Simulation summary

Calculations on a single Mo adatom at a triangular-microfacet step edge (B step) on the (111) face of Pd with transition-state theory on RPBE with PBEsol's prefactor (remark: the same calculation in r2SCAN+rVV10 missed its lab check on barriers; the adatom is metastable, as it's lower once it enters or rearranges the surface; functionals disagree on its spin; the slab's magnetism may be an artefact; the prefactor is assumed, and may be tenfold off) yield an exchange rate per path for step descent at 25 °C of 8e+10 s⁻¹ and an exchange rate per path for step descent at 100 °C of 1.8e+11 s⁻¹.
Calculations on a single Ag adatom at a triangular-microfacet step edge (B step) on the (0001) face of Zr with transition-state theory on PBEsol (remark: the same calculation in r2SCAN+rVV10 missed its lab check on barriers; the prefactor is assumed, and may be tenfold off) yield an exchange rate per path for step descent at 25 °C of 780000 s⁻¹, an exchange rate per path for step descent at 100 °C of 1.4e+07 s⁻¹, an exchange rate per path for step descent at 250 °C of 3.7e+08 s⁻¹ and an exchange rate per path for step descent at 400 °C of 2.3e+09 s⁻¹.